At the r2SCAN+rVV10 level, BaSrMgP₂ (space group Cmc2₁, orthorhombic) shows an elastic constant (C11) of 88.2 GPa, an elastic constant (C12) of 15.2 GPa, an elastic constant (C13) of 28.6 GPa, an elastic constant (C22) of 56.7 GPa, an elastic constant (C23) of 37.8 GPa and an elastic constant (C33) of 79.9 GPa.

At the r2SCAN+rVV10 level, La₂Ru (space group C2/m, monoclinic) shows a unscreened plasma energy of free electrons of 2.55 eV, a least unscreened plasma energy over polarisations of 2.12 eV, a lowest plasmon of 10.95 eV, a sunlight absorbed by an opaque piece of 41 %, a daylight through a 10 nm film of 18 % and a width of hyperbolic range of 0.00 eV.

At the r2SCAN+rVV10 level, PdC₁₀N₂H₈Br₂Cl₂ (space group P-1, triclinic) shows a bulk modulus of 14 GPa.

At the r2SCAN level, Sc2Au3Ga5 (space group Cmc21) shows a states at the Fermi level of 0.25 per eV per atom.

According to r2SCAN+U, CaCo₃V₄O₁₂ (space group P1, triclinic) has a bulk over shear modulus of 2.07, a longitudinal sound speed of 8.24 km/s, a transverse sound speed of 4.47 km/s, a mean sound speed of 4.98 km/s, a Debye temperature of 690 K and a minimum lattice thermal conductivity of 2.1 W/(m K).

According to r2SCAN, Sc11Co4Al9 (space group Cmmm) has a nearest neighbours (Sc–Co) of 2.53 Å, a nearest neighbours (Co–Al) of 2.67 Å and a nearest neighbours (Sc–Al) of 2.87 Å.

At the r2SCAN level, Zr₂PdAu (space group P4/mmm, tetragonal) shows a quadrupole coupling size (Pd) of 21.8 MHz and a highest NQR line (Pd) of 6.53 MHz.

At the r2SCAN + SOC level, CsTl₂LaBr₆ (space group R3, rhombohedral) shows a r2SCAN gap with the coupling of 3.57 eV.

According to r2SCAN, Ba₆Zn₅In (space group Cmmm, orthorhombic) has an interband ε2 (3 eV) of 3.5 and an interband ε2 (5 eV) of 2.8.

According to r2SCAN+U+rVV10, TlCdFeCl₅ (space group C2/c, monoclinic) has a sizes of spin moments (with spin-orbit coupling, Fe) of 3.51 μB.

At the r2SCAN level, Sc₂O₂S (space group P6₃/mmc, hexagonal) shows a bulk over shear modulus of 2.01, a longitudinal sound speed of 8.14 km/s, a transverse sound speed of 4.45 km/s, a mean sound speed of 4.96 km/s, a Debye temperature of 620 K and a minimum lattice thermal conductivity of 1.7 W/(m K).

According to r2SCAN, Cu2Ag7 (space group I4/mmm) has a nearest neighbours (Cu–Ag) of 2.68 Å and a nearest neighbours (Ag–Ag) of 2.89 Å.

At the r2SCAN level, Cs3RbTe2O8 (space group P-3m1) shows an energy of formation of -1.53 eV/atom.

According to HSE06, PbNiAtO₆ (space group P312, trigonal) has a computed least direct gap of 0.82 eV.

According to r2SCAN+U, rutile VO₂ (space group P4₂/mnm, tetragonal) has an electron density of states mass of 1.9 m_e, an effective density of conduction states at 300 K of 6.4e+19 per cm³, a distance to the next conduction band of its spin of 0.00 eV, a distance to the conduction bottom of the other spin of 0.93 eV, a hole mass of 2.1 m_e and a hole density of states mass of 6.1 m_e.

According to r2SCAN, Co3Ni5 (space group P2/m) has an elastic constant (C11) of 411 GPa, an elastic constant (C12) of 176 GPa, an elastic constant (C13) of 87.6 GPa, an elastic constant (C22) of 295 GPa, an elastic constant (C23) of 174 GPa and an elastic constant (C33) of 410 GPa.